At the HISS level, the N_Si-C_Si complex in diamond cubic Si (total magnetic moment 1 μB for q = 0 and 0 μB for q = -1) (remark: such values missed their lab check) shows a vertical photoluminescence energy for electron capture at charge 0 of 0.43 eV, a vertical photoionisation energy for electron release from charge state -1 of 0.75 eV, a vertical emission energy for recombination of a valence band hole with the defect in charge state -1 of 0.67 eV and an E_abs for hole photoemission to the valence band from q = 0 (vertical) of 1.00 eV.

At the DFT (r2SCAN) level, the point defect Se_O in monoclinic ZrO₂ (P2₁/c) (O site, CN = 3 (Zr), d_avg = 2.09 Å, M = 0 μB (q = +2), 1 μB (q = +1), metastable at q = +2) (remark: it has rearranged away from the named sites; one charge is never the lowest (negative U); such energies were too low in their lab check) shows a vertical photoluminescence energy for electron capture at charge +2 of 0.44 eV and a vertical photoionisation energy for electron release from charge state +1 of 4.04 eV.

At the DFT (r2SCAN) level, the Ti_Si-Mg_Si complex in 4H-SiC (P6₃mc) (both defects at cubic (k) sites of the Si sublattice, net magnetic moment 2 μB when the charge is 0 and 1 μB when it is -1) (remark: the spin is unsure; such energies were too low in their lab check) shows a vertical photoluminescence energy for electron capture at charge 0 of 1.99 eV, a vertical photoionisation energy for electron release from charge state -1 of 2.44 eV, a vertical emission energy for recombination of a valence band hole with the defect in charge state -1 of 0.16 eV and an E_abs for hole photoemission to the valence band from q = 0 (vertical) of 0.62 eV.

According to HISS, the point defect Se_O in bixbyite In₂O₃ (Ia3̄) (total magnetic moment 0 μB for q = +4 and 1 μB for q = +3) (remark: it has rearranged away from the named sites; one charge is never the lowest (negative U); the host also self-traps holes; such values missed their lab check) has a vertical emission energy for recombination of a valence band hole with the defect in charge state +3 of 0.18 eV.

According to DD-r²SCAN, the v_Ga-Zn_Ga complex in monoclinic indium gallium zinc oxide (InGaZnO₄) (P2/m) (ordered cations, spin moment of 0 μB in the -2 charge state and 1 μB in the -3 charge state, with the -2 state in a metastable geometry) (remark: one charge is never the lowest (negative U); may be a broken-symmetry spin state; the pair isn't bound at some charges; such values missed their lab check) has a vertical photoluminescence energy for electron capture at charge -2 of 0.51 eV, a vertical photoionisation energy for electron release from charge state -3 of 2.92 eV, a vertical emission energy for recombination of a valence band hole with the defect in charge state -3 of 1.16 eV and an E_abs for hole photoemission to the valence band from q = -2 (vertical) of 3.57 eV.

At the DD-r²SCAN level, the point defect Bi_La in hexagonal La₂O₃ (P3̄m1) (total magnetic moment 1 μB for q = +1 and 0 μB for q = 0) (remark: one charge is never the lowest (negative U); such values missed their lab check) shows a vertical photoluminescence energy for electron capture at charge +1 of 3.74 eV and a vertical photoionisation energy for electron release from charge state 0 of 5.58 eV.

At the DD-r²SCAN level, the point defect v_Al in rhombohedral LaAlO₃ (total magnetic moment 1 μB for q = 0 and 0 μB for q = -1) (remark: the same atoms are lower as another defect; one charge is never the lowest (negative U); such values missed their lab check) shows a vertical photoluminescence energy for electron capture at charge 0 of 2.98 eV, a vertical photoionisation energy for electron release from charge state -1 of 6.04 eV, a vertical emission energy for recombination of a valence band hole with the defect in charge state -1 of 0.21 eV and an E_abs for hole photoemission to the valence band from q = 0 (vertical) of 3.26 eV.

At the hybrid DFT (HSE06) level, the point defect Cr_Al in 2H-AlN (total magnetic moment 1 μB for q = +2 and 2 μB for q = +1) (remark: such energies were too low in their lab check) shows a vertical photoluminescence energy for electron capture at charge +2 of 4.70 eV and an E_abs for hole photoemission to the valence band from q = +2 (vertical) of 0.89 eV.

At the DFT (r2SCAN) level, the point defect P_O in β-Ga₂O₃ (C2/m) (O site with Ga coordination number 4 and average bond distance 2.01 Å, supercell moment 1 μB for charge +4, 0 μB for charge +3) (remark: it has rearranged away from the named sites; one charge is never the lowest (negative U); the same atoms are lower as another defect; an unsure charge correction; such energies were too low in their lab check) shows a vertical photoluminescence energy for electron capture at charge +4 of 0.50 eV.

At the HISS level, the O_C-Be_C complex in diamond (C) (total magnetic moment 1 μB for q = +1 and 0 μB for q = 0) (remark: such values missed their lab check) shows a vertical photoluminescence energy for electron capture at charge +1 of 4.98 eV, a vertical photoionisation energy for electron release from charge state 0 of 5.81 eV, a vertical emission energy for recombination of a valence band hole with the defect in charge state 0 of 0.21 eV and an E_abs for hole photoemission to the valence band from q = +1 (vertical) of 1.04 eV.

At the hybrid DFT (HSE06) level, Ge on Si's site next to a vacancy of O in alpha-quartz SiO2 (P3221) (net spin 1 μB at charge +1 and 0 μB at charge 0, in a metastable form at charge +1) (remark: one charge is never the lowest (negative U); such energies were too low in their lab check) shows a vertical photoluminescence energy for electron capture at charge +1 of 4.46 eV and an E_abs for hole photoemission to the valence band from q = +1 (vertical) of 3.37 eV.

According to DD-r²SCAN, the v_Ge-As_Ge complex in diamond-cubic Ge (total magnetic moment 1 μB for q = -2 and 0 μB for q = -3) (remark: less sure for a partly filled level; depends on the cell's size; such values missed their lab check) has a vertical photoluminescence energy for electron capture at charge -2 of 0.07 eV, a vertical photoionisation energy for electron release from charge state -3 of 0.17 eV, a vertical emission energy for recombination of a valence band hole with the defect in charge state -3 of 0.54 eV and an E_abs for hole photoemission to the valence band from q = -2 (vertical) of 0.63 eV.